First-principles data

Q: What does binary-encounter-Bethe (BEB) theory on Hartree-Fock orbitals with an ωB97M-V threshold give for gaseous Ru(CO)3(CNMe) (name: tricarbonyl(methyl isocyanide)ruthenium) (remark: not checked against measurements; Hartree-Fock's electronic state may differ from DFT's)?
A: The peak electron-impact TICS is 19.4 Å² and the electron impact energy at maximum σ_ion is 86 eV.

Task: estimate the binary-encounter-Bethe (BEB) theory on Hartree-Fock orbitals with an ωB97M-V threshold result for gaseous TaH2Cl (name: chlorodihydridotantalum) (remark: not checked against measurements; Hartree-Fock's electronic state may differ from DFT's).
Answer: peak electron-impact TICS 9.36 Å² and electron impact energy at maximum σ_ion 64 eV

Q: What does binary-encounter-Bethe (BEB) theory on Hartree-Fock orbitals with an ωB97M-V threshold give for gaseous GeCl3I (name: trichloroiodogermane) (remark: not checked against measurements)?
A: The peak electron-impact TICS is 16.5 Å² and the electron impact energy at maximum σ_ion is 65 eV.

Task: estimate the binary-encounter-Bethe (BEB) theory on Hartree-Fock orbitals with an ωB97M-V threshold result for gaseous GaCl2(AsH3) (name: (arsine)dichlorogallium) (remark: not checked against measurements).
Answer: peak electron-impact TICS 14.1 Å² and electron impact energy at maximum σ_ion 66 eV

Q: What does binary-encounter-Bethe (BEB) theory on Hartree-Fock orbitals with an ωB97M-V threshold give for gaseous Mo(iPrCp)H (name: hydrido(isopropylcyclopentadienyl)molybdenum) (remark: not checked against measurements; Hartree-Fock's electronic state may differ from DFT's; a ground state's spin is unsure)?
A: The peak electron-impact TICS is 24.2 Å² and the electron impact energy at maximum σ_ion is 72 eV.

Q: What does binary-encounter-Bethe (BEB) theory on Hartree-Fock orbitals with an ωB97M-V threshold give for gaseous PdCl2(PMe3) (name: dichloro(trimethylphosphine)palladium) (remark: not checked against measurements; Hartree-Fock's electronic state may differ from DFT's)?
A: The peak electron-impact TICS is 22.6 Å² and the electron impact energy at maximum σ_ion is 76 eV.

Q: What does binary-encounter-Bethe (BEB) theory on Hartree-Fock orbitals with an ωB97M-V threshold give for gaseous Ir(hfac)(CO) (name: carbonyl(hexafluoroacetylacetonato)iridium) (remark: not checked against measurements; Hartree-Fock's electronic state may differ from DFT's)?
A: The peak electron-impact TICS is 22.9 Å² and the electron impact energy at maximum σ_ion is 103 eV.

Q: What does binary-encounter-Bethe (BEB) theory on Hartree-Fock orbitals with an ωB97M-V threshold give for gaseous WO2(OMe)2 (name: dimethoxodioxotungsten) (remark: not checked against measurements; Hartree-Fock's electronic state may differ from DFT's)?
A: The peak electron-impact TICS is 14.2 Å² and the electron impact energy at maximum σ_ion is 92 eV.

Q: What does binary-encounter-Bethe (BEB) theory on Hartree-Fock orbitals with an ωB97M-V threshold give for gaseous VOBr3 (name: tribromooxovanadium) (remark: not checked against measurements; Hartree-Fock's electronic state may differ from DFT's)?
A: The peak electron-impact TICS is 14.7 Å² and the electron impact energy at maximum σ_ion is 71 eV.

Q: What does binary-encounter-Bethe (BEB) theory on Hartree-Fock orbitals with an ωB97M-V threshold give for gaseous SnMe2I2 (name: diiododimethyltin) (remark: not checked against measurements)?
A: The peak electron-impact TICS is 19.9 Å² and the electron impact energy at maximum σ_ion is 58 eV.

Task: estimate the binary-encounter-Bethe (BEB) theory on Hartree-Fock orbitals with an ωB97M-V threshold result for gaseous Li(OH) (name: hydroxolithium) (remark: not checked against measurements).
Answer: peak electron-impact TICS 4.37 Å² and electron impact energy at maximum σ_ion 72 eV

Task: estimate the binary-encounter-Bethe (BEB) theory on Hartree-Fock orbitals with an ωB97M-V threshold result for gaseous RhCl2Br (name: bromodichlororhodium) (remark: not checked against measurements; Hartree-Fock's electronic state may differ from DFT's; a ground state's spin is unsure).
Answer: peak electron-impact TICS 14.6 Å² and electron impact energy at maximum σ_ion 72 eV

Q: What does binary-encounter-Bethe (BEB) theory on Hartree-Fock orbitals with an ωB97M-V threshold give for gaseous S(OH)(OEt) (name: ethoxo(hydroxo)sulfur) (remark: not checked against measurements)?
A: The peak electron-impact TICS is 11.6 Å² and the electron impact energy at maximum σ_ion is 82 eV.

Q: What does binary-encounter-Bethe (BEB) theory on Hartree-Fock orbitals with an ωB97M-V threshold give for gaseous SiH2(OH) (name: dihydrido(hydroxo)silicon) (remark: not checked against measurements)?
A: The peak electron-impact TICS is 5.69 Å² and the electron impact energy at maximum σ_ion is 71 eV.

Q: What does binary-encounter-Bethe (BEB) theory on Hartree-Fock orbitals with an ωB97M-V threshold give for gaseous Si2H6 (name: disilane) (remark: not checked against measurements)?
A: The peak electron-impact TICS is 8.89 Å² and the electron impact energy at maximum σ_ion is 60 eV.

Q: What does binary-encounter-Bethe (BEB) theory on Hartree-Fock orbitals with an ωB97M-V threshold give for gaseous Ru(C4H6)(CO)3 (name: (butadiene)tricarbonylruthenium) (remark: not checked against measurements; Hartree-Fock's electronic state may differ from DFT's)?
A: The peak electron-impact TICS is 21.4 Å² and the electron impact energy at maximum σ_ion is 85 eV.

Task: estimate the binary-encounter-Bethe (BEB) theory on Hartree-Fock orbitals with an ωB97M-V threshold result for gaseous FeCl3 (name: iron trichloride) (remark: not checked against measurements; Hartree-Fock's electronic state may differ from DFT's).
Answer: peak electron-impact TICS 11.4 Å² and electron impact energy at maximum σ_ion 74 eV

Task: estimate the binary-encounter-Bethe (BEB) theory on Hartree-Fock orbitals with an ωB97M-V threshold result for gaseous SeHI (name: hydridoiodoselenium) (remark: not checked against measurements).
Answer: peak electron-impact TICS 9.93 Å² and electron impact energy at maximum σ_ion 55 eV

Q: What does binary-encounter-Bethe (BEB) theory on Hartree-Fock orbitals with an ωB97M-V threshold give for gaseous NiI2 (name: nickel diiodide) (remark: not checked against measurements; Hartree-Fock's electronic state may differ from DFT's)?
A: The peak electron-impact TICS is 13.0 Å² and the electron impact energy at maximum σ_ion is 56 eV.

Q: What does binary-encounter-Bethe (BEB) theory on Hartree-Fock orbitals with an ωB97M-V threshold give for gaseous LaCp3 (name: tris(cyclopentadienyl)lanthanum) (remark: not checked against measurements; its ionization threshold is unsure; Hartree-Fock's electronic state may differ from DFT's)?
A: The peak electron-impact TICS is 37.7 Å² and the electron impact energy at maximum σ_ion is 72 eV.

Task: estimate the binary-encounter-Bethe (BEB) theory on Hartree-Fock orbitals with an ωB97M-V threshold result for gaseous Sn(CH2Ph)Cl3 (name: (benzyl)trichlorotin) (remark: not checked against measurements).
Answer: peak electron-impact TICS 26.5 Å² and electron impact energy at maximum σ_ion 72 eV

Q: What does binary-encounter-Bethe (BEB) theory on Hartree-Fock orbitals with an ωB97M-V threshold give for gaseous NH (name: imidogen) (remark: not checked against measurements)?
A: The peak electron-impact TICS is 1.98 Å² and the electron impact energy at maximum σ_ion is 88 eV.

Q: What does binary-encounter-Bethe (BEB) theory on Hartree-Fock orbitals with an ωB97M-V threshold give for gaseous BH3(PH3) (name: trihydrido(phosphine)boron) (remark: not checked against measurements)?
A: The peak electron-impact TICS is 8.20 Å² and the electron impact energy at maximum σ_ion is 62 eV.

Task: estimate the binary-encounter-Bethe (BEB) theory on Hartree-Fock orbitals with an ωB97M-V threshold result for gaseous InCl3(PH3) (name: trichloro(phosphine)indium) (remark: not checked against measurements).
Answer: peak electron-impact TICS 17.0 Å² and electron impact energy at maximum σ_ion 71 eV